Simulation summary

CsCl-type AlRh (under uniaxial strain of +1% in the [110] direction) was studied in LDA (VWN), where its calculated band gap equals 0.00 eV.